{"compound": "Ba3Pd2S", "space_group": "Cmmm", "system": "(010) surface", "method": "PBEsol", "γ_surf [J m-2]": 0.29}
{"compound": "bismuth iridate", "space_group": "P2_1", "method": "r²SCAN", "enthalpy of formation [eV/atom]": -0.99}
{"compound": "Y3Sb2Te", "space_group": "Immm", "system": "spin-orbit: if heavy", "method": "the Boltzmann equation for a metal (on r²SCAN's electron-phonon coupling, with PBEsol's spin-orbit correction)", "intrinsic (phonon-limited) resistivity ρ at 300 K [μΩ cm]": 20.10, "ρph(300 K) along the best-conducting direction (r2SCAN, SOC-corrected where applicable) [μΩ cm]": 19.42, "r2SCAN electrical resistivity anisotropy ratio (max/min, including any SOC correction)": 1.06, "conduction-electron mean free path at 300 K calculated with r2SCAN plus any correction for spin-orbit interaction [nm]": 12.5, "τ_Drude (300 K, r2SCAN, SOC-corrected where applicable) [fs]": 16.2, "r2SCAN resistivity of a square wire of width 8 nm at 300 K, including any spin-orbit correction [μΩ cm]": 36.3}
{"compound": "MnSc4Zr3N8", "space_group": "R-3m", "method": "r²SCAN", "shear modulus [GPa]": 161, "Young's modulus E [GPa]": 389}
{"compound": "2H-vanadium ditelluride", "method": "r²SCAN+D4", "mass density [g/cc]": 6.41, "formation energy with respect to competing phases [meV per atom]": 136}
{"compound": "sodium iodate", "space_group": "R3c", "method": "r²SCAN, for one domain at 0 K", "abs(d33) [pC/N]": 24.3}
{"compound": "IrBe", "space_group": "P-6m2", "method": "r²SCAN, harmonic", "min ω_opt(Γ) (r2SCAN, < 0 if imaginary) [1/cm]": 372, "highest zone-centre mode frequency from r²SCAN, neglecting LO–TO splitting [1/cm]": 544, "r2SCAN frequency of the softest cell-doubling mode (imaginary shown as negative) [1/cm]": 66, "frequency of the most unstable phonon mode from r2SCAN (negative, or 0 if all modes are stable) [1/cm]": 0, "highest frequency in the r²SCAN phonon dispersion [1/cm]": 679, "mean vibrational frequency from the r²SCAN functional [1/cm]": 285}
{"compound": "Th2Pa2O9", "space_group": "P-3m1", "method": "r²SCAN", "shear modulus [GPa]": 75, "Young's modulus E [GPa]": 202}
{"compound": "Au4Be3", "space_group": "R3", "method": "r²SCAN", "computed bandgap energy [eV]": 0.00}
{"compound": "YFeB4", "space_group": "Pbam", "system": "double counting: fixed, bands: r2scan, kelvin: 600, wavelength: 5000", "method": "r²SCAN+DMFT at 600 K with a fixed double counting", "computed paramagnetic-state gap in the dynamical mean-field theory calculation of optical properties [eV]": 0.0, "R(5000 nm) from DMFT [%]": 82, "DMFT absorption coefficient at 5000 nm [per μm]": 22.9, "DMFT optical spectral weight below 0.5 eV relative to band theory [%]": 96, "DMFT solar absorptance of a flat surface [%]": 53, "T_vis of a 10 nm metal film from DMFT [%]": 31}
{"compound": "cadmium diarsenide", "space_group": "I4_122", "system": "carriers: holes, per-atom: 0.05", "method": "r²SCAN", "superconducting critical temperature Tc at a hole concentration of 0.05 per atom in r2SCAN [K]": 0.0, "Tc (anisotropic, r2SCAN, 0.05 holes/atom) [K]": 0.0, "e-ph coupling parameter for 0.05 doped holes per atom using the r²SCAN functional": 0.29, "r2SCAN logarithmically averaged phonon energy ħω_log at a doping of 0.05 holes per atom [meV]": 10.4}
{"compound": "AlHf2TaO8", "space_group": "I-42m", "system": "(100) surface", "method": "PBEsol", "γ_surf [J m-2]": 1.44}
{"compound": "Ba2ZrNbO6", "space_group": "Fm-3m", "method": "r²SCAN", "shear modulus [GPa]": 95, "Young's modulus E [GPa]": 241}
{"compound": "ZnGaGeN3", "space_group": "P2_1", "system": "temperature: 300, grain: 1000", "method": "r²SCAN", "lattice thermal conductivity along the most conductive direction at 300 K (BTE, r2SCAN) [W m-1 K-1]": 78.89, "r2SCAN-BTE orientationally averaged lattice thermal conductivity at 300 K in the isotopically pure limit [W m-1 K-1]": 81.48, "τ_4ph⁻¹/τ_tot⁻¹ for heat-carrying modes (r2SCAN-BTE, T = 300 K) [%]": 3.5, "κ-weighted median phonon MFP (r2SCAN, BTE, 300 K) [nm]": 552.8, "r2SCAN-BTE κl ∥ a at 300 K [W m-1 K-1]": 72.71, "lattice thermal conductivity along the b axis at 300 K (BTE, r2SCAN) [W m-1 K-1]": 78.89}
{"compound": "indium monoxide", "space_group": "R-3m", "method": "PBEsol", "computed bandgap energy [eV]": 0.00}
{"compound": "CoNiSi4", "space_group": "P4/mmm", "method": "PBEsol", "pressure coefficient of the highest zone-center phonon frequency [cm⁻¹ per GPa]": 4.20, "−∂ln ω/∂ln V of the highest-frequency phonon at Γ": 1.76, "pressure coefficient of the highest-frequency Raman mode [cm⁻¹ per GPa]": 4.20, "lowest mode Grüneisen parameter among Γ-point phonons above 50 cm⁻¹": 1.47, "bulk modulus under hydrostatic pressure [GPa]": 182, "highest Γ-point phonon frequency without LO–TO splitting [1/cm]": 435}
{"compound": "YCuTe2", "space_group": "P3m1", "system": "temperature: 300", "method": "Boltzmann equation in PET-MAD, on a structure that the potential relaxed and DFT didn't", "relative weight of the Wigner coherence term in κ_lat at 300 K (BTE with an ML interatomic potential) [%]": 2.13, "four-phonon scattering fraction for heat-carrying phonons at 300 K (BTE, MLIP) [%]": 10.7, "Λ at κ_cum/κL = 0.5 (MLP-based phonon BTE, 300 K) [nm]": 47.9, "lattice thermal conductivity along the a axis at 300 K from the Boltzmann transport equation with a machine learning interatomic potential [W m-1 K-1]": 4.33, "MLIP-BTE κl ∥ b at 300 K [W m-1 K-1]": 4.33, "lattice thermal conductivity along [001] at 300 K obtained by solving the BTE with MLIP force constants [W m-1 K-1]": 3.08}
{"compound": "Y2BiTe2", "space_group": "P4/nmm", "method": "r²SCAN+rVV10", "enthalpy of formation [eV/atom]": -1.37}
{"compound": "Mg5ZnSb2As2", "space_group": "P3m1", "system": "temperature: 300, bands: hse06, carriers: electrons, doping: 19", "method": "strained cells' levels (r²SCAN, without spin-orbit coupling)", "CBM deformation potential E_def [eV]": 2.1}
{"compound": "CaBeO2", "space_group": "P3_121", "system": "temperature: 300", "method": "Boltzmann equation in PET-MAD, on a structure that the potential relaxed and DFT didn't", "relative weight of the Wigner coherence term in κ_lat at 300 K (BTE with an ML interatomic potential) [%]": 5.87, "four-phonon scattering fraction for heat-carrying phonons at 300 K (BTE, MLIP) [%]": 3.5, "Λ at κ_cum/κL = 0.5 (MLP-based phonon BTE, 300 K) [nm]": 47.5, "lattice thermal conductivity along the a axis at 300 K from the Boltzmann transport equation with a machine learning interatomic potential [W m-1 K-1]": 7.91, "MLIP-BTE κl ∥ b at 300 K [W m-1 K-1]": 7.91, "lattice thermal conductivity along [001] at 300 K obtained by solving the BTE with MLIP force constants [W m-1 K-1]": 9.35}
{"compound": "Ti3Nb2C3N2", "space_group": "R3m", "method": "linear response in r²SCAN", "electron-phonon coupling parameter λel-ph": 0.16}
{"compound": "Rb3Po4O12", "space_group": "Im-3m", "method": "linear response in PBEsol", "electron-phonon coupling parameter λel-ph": 0.62}
{"compound": "CoNi3", "space_group": "P6_3/mmc", "method": "OFR2", "largest atomic magnetic moment [μ_B]": 1.87, "saturation magnetization [T]": 1.06, "Fermi-level spin polarization magnitude [%]": 80, "magnetic energy difference ΔE = E_other − EFM (lowest-energy other order) [meV per magnetic atom]": 61, "experiment": "CoNi3 (Fm-3m): ordered moment = 1.9 μB (for Co, neutron diffraction), saturation moment per atom = 0.9 μB (extrapolated to 0 K and infinite field, magnetic induction)"}
{"compound": "oxygen difluoride", "space_group": "Aea2", "method": "a learned potential, on a structure that the potential relaxed and DFT didn't", "mean atomic volume of the structure optimised with a machine-learned potential and not with DFT [Å³ per atom]": 15.18, "MLFF formation energy E_form of the MLFF-optimised structure without DFT re-optimisation [eV/atom]": 0.033, "ΔE_MLIP vs. competing phases (MLIP-relaxed, not DFT-relaxed) [meV per atom]": 81}